First-principles data

According to PBEsol+DMFT, Cr$_2$FeAl in Pmmm (+2.4% (001) biaxial strain, out-of-plane dimension fixed) has a maximum dynamically screened moment of a d shell in the paramagnetic state of 0.736 Bohr magnetons, a largest unscreened (instantaneous) d-shell local moment of 2.149 Bohr magnetons and a mass enhancement m*/m of 1.784. At the PBEsol+DMFT level, LaRhSi in P4/nmm shows a maximum dynamically screened moment of a d shell in the paramagnetic state of 0.000 Bohr magnetons, a largest unscreened (instantaneous) d-shell local moment of 1.204 Bohr magnetons and a mass enhancement m*/m of 1.024. According to PBEsol+DMFT, Ni7Ag in Fm-3m has a maximum dynamically screened moment of a d shell in the paramagnetic state of 0.372 Bohr magnetons, a largest unscreened (instantaneous) d-shell local moment of 1.038 Bohr magnetons and a mass enhancement m*/m of 2.554. According to PBEsol+DMFT, NiAgIn4 in P4/mmm has a maximum dynamically screened moment of a d shell in the paramagnetic state of 0.039 Bohr magnetons, a largest unscreened (instantaneous) d-shell local moment of 0.952 Bohr magnetons and a mass enhancement m*/m of 1.082. At the PBEsol+DMFT level, delafossite RhPdO$_2$ (uniaxial strain ε = -2% along [11$\bar{2}$0]) shows a maximum dynamically screened moment of a d shell in the paramagnetic state of 0.105 Bohr magnetons, a largest unscreened (instantaneous) d-shell local moment of 1.033 Bohr magnetons and a mass enhancement m*/m of 1.276. According to PBEsol+DMFT, HfTiSb in P4/nmm has a maximum dynamically screened moment of a d shell in the paramagnetic state of 0.252 Bohr magnetons, a largest unscreened (instantaneous) d-shell local moment of 1.679 Bohr magnetons and a mass enhancement m*/m of 1.222. At the PBEsol+DMFT level, Co$_3$CdN in Pm$\bar{3}$m shows a maximum dynamically screened moment of a d shell in the paramagnetic state of 0.782 Bohr magnetons, a largest unscreened (instantaneous) d-shell local moment of 1.544 Bohr magnetons and a mass enhancement m*/m of 2.844. According to PBEsol+DMFT, AlB2-type VB2 in P6/mmm (+4.5% shear strain between [0001] and [1-100]) has a maximum dynamically screened moment of a d shell in the paramagnetic state of 0.138 Bohr magnetons, a largest unscreened (instantaneous) d-shell local moment of 1.762 Bohr magnetons and a mass enhancement m*/m of 1.188. At the PBEsol+DMFT level, LaCr$_2$Ge$_2$C in P4/mmm shows a maximum dynamically screened moment of a d shell in the paramagnetic state of 1.115 Bohr magnetons, a largest unscreened (instantaneous) d-shell local moment of 2.228 Bohr magnetons and a mass enhancement m*/m of 2.233. According to PBEsol+DMFT, TiAl$_2$Si in Cmcm (in the ZrAl$_2$Si lattice) has a maximum dynamically screened moment of a d shell in the paramagnetic state of 0.113 Bohr magnetons, a largest unscreened (instantaneous) d-shell local moment of 1.674 Bohr magnetons and a mass enhancement m*/m of 1.117. According to PBEsol+DMFT, ScFeCo$_2$C in P4/mmm has a maximum dynamically screened moment of a d shell in the paramagnetic state of 0.502 Bohr magnetons, a largest unscreened (instantaneous) d-shell local moment of 1.761 Bohr magnetons and a mass enhancement m*/m of 1.802. At the PBEsol+DMFT level, WMoPt$_4$ in P4/mmm (ε = +2.4% along [001], all other strain components zero) shows a maximum dynamically screened moment of a d shell in the paramagnetic state of 0.118 Bohr magnetons, a largest unscreened (instantaneous) d-shell local moment of 1.776 Bohr magnetons and a mass enhancement m*/m of 1.038. At the PBEsol+DMFT level, Au$_2$NiIn in I$\bar{4}$m2 shows a maximum dynamically screened moment of a d shell in the paramagnetic state of 0.152 Bohr magnetons, a largest unscreened (instantaneous) d-shell local moment of 0.978 Bohr magnetons and a mass enhancement m*/m of 1.550. According to PBEsol+DMFT, V$_4$Cr$_2$N$_3$ in C2 (in the Nb$_2$V$_4$N$_3$ lattice) has a maximum dynamically screened moment of a d shell in the paramagnetic state of 1.106 Bohr magnetons, a largest unscreened (instantaneous) d-shell local moment of 2.382 Bohr magnetons and a mass enhancement m*/m of 1.792. According to PBEsol+DMFT, RuAl$_3$ in Cmcm has a maximum dynamically screened moment of a d shell in the paramagnetic state of 0.045 Bohr magnetons, a largest unscreened (instantaneous) d-shell local moment of 1.362 Bohr magnetons and a mass enhancement m*/m of 1.057. At the PBEsol+DMFT level, BaIrRhO6 in P312 (+0.5% uniaxial strain along [0001]) shows a maximum dynamically screened moment of a d shell in the paramagnetic state of 0.056 Bohr magnetons, a largest unscreened (instantaneous) d-shell local moment of 1.275 Bohr magnetons and a mass enhancement m*/m of 1.011. At the PBEsol+DMFT level, ZrNi2Cd3 in P6/mmm shows a maximum dynamically screened moment of a d shell in the paramagnetic state of 0.093 Bohr magnetons, a largest unscreened (instantaneous) d-shell local moment of 0.959 Bohr magnetons and a mass enhancement m*/m of 1.214. At the PBEsol+DMFT level, BaSr$_3$Co$_2$Pd$_2$N$_2$ in Fmmm shows a maximum dynamically screened moment of a d shell in the paramagnetic state of 1.599 Bohr magnetons and a largest unscreened (instantaneous) d-shell local moment of 1.967 Bohr magnetons. At the PBEsol+DMFT level, TiRh2Zn in Fm-3m shows a maximum dynamically screened moment of a d shell in the paramagnetic state of 0.030 Bohr magnetons, a largest unscreened (instantaneous) d-shell local moment of 1.546 Bohr magnetons and a mass enhancement m*/m of 1.116. According to PBEsol+DMFT, Mo$_2$RhNi in Pmmm has a maximum dynamically screened moment of a d shell in the paramagnetic state of 0.129 Bohr magnetons, a largest unscreened (instantaneous) d-shell local moment of 1.766 Bohr magnetons and a mass enhancement m*/m of 1.266. At the PBEsol+DMFT level, MnIn$_2$S$_2$Se$_2$ in P1 shows a maximum dynamically screened moment of a d shell in the paramagnetic state of 4.789 Bohr magnetons and a largest unscreened (instantaneous) d-shell local moment of 4.811 Bohr magnetons. At the PBEsol+DMFT level, L10 MnNi in P4/mmm shows a maximum dynamically screened moment of a d shell in the paramagnetic state of 3.631 Bohr magnetons and a largest unscreened (instantaneous) d-shell local moment of 3.764 Bohr magnetons. According to PBEsol+DMFT, CoIrPt$_4$ in C2/m has a maximum dynamically screened moment of a d shell in the paramagnetic state of 1.498 Bohr magnetons, a largest unscreened (instantaneous) d-shell local moment of 1.869 Bohr magnetons and a mass enhancement m*/m of 2.139. At the PBEsol+DMFT level, Fe$_3$PdC in Pm$\bar{3}$m shows a maximum dynamically screened moment of a d shell in the paramagnetic state of 1.857 Bohr magnetons, a largest unscreened (instantaneous) d-shell local moment of 2.389 Bohr magnetons and a mass enhancement m*/m of 3.982.